the gas-phase dissociation ZnEt(NiPr2) → ZnEt + NiPr2 | r²SCAN-D4//ωB97X-D3(BJ) (remark: not checked against measurements) | bond dissociation energy at 0 K: 2.85 eV
gas-phase dissociation HfEt(NMe2)3 → Hf(NMe2)3 + C2H5 | r²SCAN-D4//ωB97X-D3(BJ) (remark: not checked against measurements) | bond dissociation energy at 0 K: 2.94 eV
gas-phase dissociation ZrCl(OMe) → ZrCl + OCH3 | PBE0-D3(BJ)//ωB97X-D3(BJ) (remark: not checked against measurements; a ground state's spin is unsure) | bond dissociation energy at 0 K: 5.02 eV
the gas-phase dissociation C2F5CH=CH2 → CF3CF2CHCH + H, parent molecule: 3,3,4,4,4-pentafluoro-1-butene | r²SCAN-D4//ωB97X-D3(BJ) (remark: not checked against measurements) | bond dissociation energy at 0 K: 4.56 eV
gas-phase dissociation TiMe → Ti + CH3 | ωB97M-V//ωB97X-D3(BJ) (remark: not checked against measurements; a ground state's spin is unsure) | bond dissociation energy at 0 K: 2.11 eV
gas-phase dissociation SnMe(NMe2)3 → Sn(NMe2)3 + CH3 | ωB97M-V//ωB97X-D3(BJ) (remark: not checked against measurements) | bond dissociation energy at 0 K: 2.73 eV
gas-phase dissociation Hf(NH2)(NMe2) → Hf(NMe2) + NH2 | ωB97M-V//ωB97X-D3(BJ) (remark: not checked against measurements) | bond dissociation energy at 0 K: 4.41 eV
the gas-phase dissociation Si(nPr)(OMe)3 → Si(OMe)3 + nPr | ωB97M-V//ωB97X-D3(BJ) (remark: not checked against measurements) | bond dissociation energy at 0 K: 4.07 eV
gas-phase dissociation PH2Me → PHMe + H | r²SCAN-D4//ωB97X-D3(BJ) (remark: not checked against measurements) | bond dissociation energy at 0 K: 3.28 eV
gas-phase dissociation Hf(NMe2)2(NEtMe) → Hf(NMe2)2 + NEtMe | B2GP-PLYP-D3(BJ)//ωB97X-D3(BJ) (remark: not checked against measurements) | bond dissociation energy at 0 K: 3.78 eV
the gas-phase dissociation GaPhCl2 → GaPhCl + Cl | r²SCAN-D4//ωB97X-D3(BJ) (remark: not checked against measurements) | bond dissociation energy at 0 K: 4.37 eV
gas-phase dissociation SnMe2(vinyl) → SnMe2 + C2H3 | ωB97M-V//ωB97X-D3(BJ) (remark: not checked against measurements) | bond dissociation energy at 0 K: 2.01 eV
gas-phase dissociation nBuSH → CH3CH2CH2CHSH + H, parent molecule: 1-butanethiol | ωB97M-V//ωB97X-D3(BJ) (remark: not checked against measurements) | bond dissociation energy at 0 K: 3.96 eV
gas-phase dissociation InMe2(GeH3) → InMe(GeH3) + CH3 | PBE0-D3(BJ)//ωB97X-D3(BJ) (remark: not checked against measurements) | bond dissociation energy at 0 K: 2.56 eV
Ni(CO)<sub>3</sub>(PF<sub>3</sub>)(g) dissociating to Ni(CO)<sub>2</sub>(PF<sub>3</sub>)(g) and CO(g) | B2GP-PLYP-D3(BJ)//ωB97X-D3(BJ) (remark: not checked against measurements) | bond dissociation energy at 0 K: 1.78 eV
CF<sub>3</sub>OCH<sub>3</sub>(g) dissociating to CF<sub>3</sub>O(g) and CH<sub>3</sub>(g), parent molecule: methyl trifluoromethyl ether | ωB97M-V//ωB97X-D3(BJ) (remark: not checked against measurements) | bond dissociation energy at 0 K: 4.11 eV
Pb(OH)<sub>2</sub>(g) dissociating to Pb(OH)(g) and OH(g) | r²SCAN-D4//ωB97X-D3(BJ) (remark: not checked against measurements) | bond dissociation energy at 0 K: 3.36 eV
gas-phase dissociation BuPO3H2 → CH3CH2CH2CH2P(O)OH + OH, parent molecule: butylphosphonic acid | CCSD(T)//ωB97X-D3(BJ) (remark: not checked against measurements) | bond dissociation energy at 0 K: 5.15 eV
gas-phase dissociation GaMeI → GaI + CH3 | r²SCAN-D4//ωB97X-D3(BJ) (remark: not checked against measurements) | bond dissociation energy at 0 K: 0.95 eV
ZrCl<sub>2</sub>(OH)<sub>2</sub>(g) dissociating to ZrCl<sub>2</sub>(OH)(g) and OH(g) | PBE0-D3(BJ)//ωB97X-D3(BJ) (remark: not checked against measurements) | bond dissociation energy at 0 K: 5.25 eV
gas-phase dissociation n-C3F7I → CF3CFCF2I + F, parent molecule: heptafluoro-1-iodopropane | r²SCAN-D4//ωB97X-D3(BJ) (remark: not checked against measurements) | bond dissociation energy at 0 K: 4.71 eV
the gas-phase dissociation InMe2(vinyl) → InMe(vinyl) + CH3 | r²SCAN-D4//ωB97X-D3(BJ) (remark: not checked against measurements) | bond dissociation energy at 0 K: 2.43 eV
gas-phase dissociation TeMe(vinyl) → TeMe + C2H3 | B2GP-PLYP-D3(BJ)//ωB97X-D3(BJ) (remark: not checked against measurements) | bond dissociation energy at 0 K: 2.63 eV
gas-phase bond fission of (CH<sub>2</sub>SiH<sub>3</sub>)<sub>2</sub> yielding SiH<sub>3</sub>CHCH<sub>2</sub>SiH<sub>3</sub> + H, parent molecule: 1,4-disilabutane | ωB97M-V//ωB97X-D3(BJ) (remark: not checked against measurements) | bond dissociation energy at 0 K: 4.01 eV
gas-phase dissociation n-C3F7OCH3 → CH3OCFCF2CF3 + F, parent molecule: heptafluoropropyl methyl ether | B2GP-PLYP-D3(BJ)//ωB97X-D3(BJ) (remark: not checked against measurements) | bond dissociation energy at 0 K: 5.04 eV
Ir(C<sub>2</sub>H<sub>4</sub>)(CO)(g) dissociating to Ir(CO)(g) and C<sub>2</sub>H<sub>4</sub>(g) | ωB97M-V//ωB97X-D3(BJ) (remark: not checked against measurements) | bond dissociation energy at 0 K: 1.67 eV
gas-phase bond fission of GaH<sub>2</sub>F yielding GaHF + H | r²SCAN-D4//ωB97X-D3(BJ) (remark: not checked against measurements) | bond dissociation energy at 0 K: 3.21 eV
gas-phase bond fission of AlF<sub>2</sub>Cl yielding AlFCl + F | B2GP-PLYP-D3(BJ)//ωB97X-D3(BJ) (remark: not checked against measurements) | bond dissociation energy at 0 K: 6.57 eV
the gas-phase dissociation SnMe3Cl → SnMe3 + Cl | CCSD(T)//ωB97X-D3(BJ) (remark: not checked against measurements) | bond dissociation energy at 0 K: 4.27 eV
the gas-phase dissociation NI3 → NI2 + I | CCSD(T)//ωB97X-D3(BJ) (remark: not checked against measurements) | bond dissociation energy at 0 K: 0.97 eV
the gas-phase dissociation Si(O)H2 → Si(O)H + H | r²SCAN-D4//ωB97X-D3(BJ) (remark: not checked against measurements) | bond dissociation energy at 0 K: 3.32 eV
gas-phase dissociation CF2=CFCH=CH2 → CH2CHCCF2 + F, parent molecule: 1,1,2-trifluoro-1,3-butadiene | r²SCAN-D4//ωB97X-D3(BJ) (remark: not checked against measurements) | bond dissociation energy at 0 K: 4.66 eV